Computed values

r2SCAN predicts that the Ti-Ta-Nb-W compound Ti4Ta2Nb2W (P-1, No. 2) has a calculated electronic band gap of 0.00 eV. r2SCAN predicts that the Nb-V-Cu compound NbVCu (P21/m, No. 11) has a rigidity modulus of 58.9 GPa, a Young's modulus E of 158 GPa, a lateral contraction ratio ν of 0.34, a crystallographic density Dx of 7.98 g/cm³, a hydrostatic bulk modulus of 163 GPa and a universal anisotropy of 0.29. r2SCAN gives the Zr-Mn-Zn compound Zr4MnZn3 (P4/mmm, No. 123) (remark: metallic, and in good metals electrons carry most of the heat) a B/G ratio of 2.46, a longitudinal elastic wave velocity (vl) of 4.75 km s⁻¹, a vt of 2.44 km s⁻¹, an average sound velocity of 2.73 km s⁻¹, a Debye temperature θD of 307 K and a minimum lattice thermal conductivity of 0.77 W/mK. r2SCAN gives the Gd-Pd-Cd compound GdPdCd (P-62m, No. 189) a Gd 5d PDOS at EF (states/eV/Gd atom) of 0.94, a Gd 4f PDOS at EF (states/eV/Gd atom) of 0.049, a Pd 4d PDOS at EF (states/eV/Pd atom) of 0.12 and a Cd 4d PDOS at EF (states/eV/Cd atom) of 0.009. r2SCAN predicts that Y4ScIn (P21/m) has a formation enthalpy of -0.13 eV/atom. r2SCAN gives niobium iridium tin germanide (Nb2Ir2SnGe) (Pm, No. 6) a hole effective mass along [010] of 0.68 m₀, a mh* (9° from a*) of 0.74 m₀ and a hole band mass in a direction inclined at 9° to [001] of 0.82 m₀. r2SCAN+rVV10 gives rubidium gadolinium manganese sulfide (RbGdMnS3) (Cmcm, No. 63) a n(Rb 4p) per atom summed over filled states of 6.0, a normalized first moment of the occupied Rb 4p projected density of states about the VBM of -10.46 eV, a n(Gd 5d) per atom summed over filled states of 1.9, a n(Gd 4f) per atom summed over filled states of 7.1, a normalized first moment of the occupied Gd 4f projected density of states about the VBM of -4.32 eV and a n(Mn 3d) per atom summed over filled states of 5.4. r2SCAN+rVV10 shifted to the HSE06 gap gives LiBa2AlS4 (P21/m) a long-wavelength limit of the optical refractive index n∞ of 2.13, an electronic dielectric constant of 4.52, a real part of the complex refractive index at 589 nm of 2.20, an optical birefringence (λ → ∞) of 0.034, an optical anisotropy Δn (589 nm) of 0.036 and a V-number of 22. r2SCAN+rVV10 gives Ge3Te2Se (Pmmn, No. 59) a calculated electronic band gap of 0.29 eV. r2SCAN predicts that SnNb3(PO4)6 (R3, No. 146) has a n(P 3p) per atom summed over filled states of 1.0, a normalized first moment of the occupied P 3p projected density of states about the VBM of -8.60 eV, a n(O 2p) per atom summed over filled states of 4.8 and a normalized first moment of the occupied O 2p projected density of states about the VBM of -6.21 eV. r2SCAN+rVV10 predicts that Tl2AgICl6 (C2/m, No. 12) has an energy separation ΔE to the next valence band of 0.66 eV. r2SCAN predicts that Ru-99 Mossbauer data on La-Ru-Ga compound La5Ru2Ga (I4/mcm, No. 140) has a chemical isomer shift of Ru relative to ruthenium metal of 0.19 mm/s, an electric quadrupole interaction parameter eQV_zz for ruthenium of -0.27 mm/s, an electric field gradient Vzz at Ru of -3.51 ×10²¹ V/m² and a ηQ(Ru) of 0.20.